C24H22N2O4 (space group P-1)
functional: rVV10
calculated band gap: 1.60 eV